Compound  Space group  System  Theory  Remark  Result
Hf2N4NbTi  Pmn2_1  ε_biax = -2% in the (001) plane  PET-OMAD-S (machine-learned potential)  -  strain energy 14.68 meV atom⁻¹; mean in-plane stress σ∥ (positive = tensile) -11.39 GPa
CaFNSr  R3m  -  DFT (PBEsol)  -  εs 21
C11b niobium disilicide  -  -  DFT (PBE)  -  mean density of states in a window of roughly ±0.2 eV centred on EF 0.314 states/eV per atom; Fermi velocity averaged over the Fermi surface 6.766 10⁵ m/s
Hf2NbO9Sr3  P4/mmm  -  DFT (PBEsol)  -  formation energy -3.3 eV atom⁻¹
GeHfO8Si2  P3m1  -  HSE06 hybrid DFT  -  computed band gap 5.9 eV
CdCl2-type nickel dichloride  -  -  mBJ  doubtful  me* 2.62 m₀
Y2GaAlN4  P3m1  -  DFT (PBE)  -  formation energy -1.0 eV atom⁻¹
Al2BiO6Sc  R3  -  PBE0  doubtful: the step to a band edge, which was taken from another method's bands, may not hold here  computed Eg^dir 5.106 eV
C8PbSi7  P3m1  -  HSEsol  -  computed Eg^dir 1.881 eV
Ga5AlPAs5  Pm  -  DFT (PBE)  -  formation energy -0.4 eV atom⁻¹
InGa3P4  P-4m2  -  PET-OMat-S+D3(BJ) (machine-learned potential)  -  bulk elastic modulus 76 GPa
C5Si4Sn  I-4m2  -  PET-OMat-S (machine-learned potential)  without LO-TO splitting  highest Γ-point phonon frequency 858 1/cm
barium hexafluoroplumbate  R-3m  -  SevenNet-0 (machine-learned potential)  -  C44 11.52 GPa; VRH Poisson's ratio 0.374; polycrystalline P-wave velocity 3.268 km/s; polycrystalline transverse sound velocity 1.467 km/s; Debye temperature derived from elastic moduli 192.9 K
GeBi2Sb2Te7  P3m1  +2% biaxial strain in the (0001) plane  HSE06@PBE  doubtful: the step to a band edge, which was taken from another method's bands, may not hold here  computed band gap 0.3 eV
MoSSe  P3m1  -  PBE+D3(BJ)  -  formation energy -0.8 eV atom⁻¹
Ni6Pt15Ti7  P-3m1  -  DFT (PBE)  -  length of lattice vector a 5.496 Å; unit-cell parameter c 15.46 Å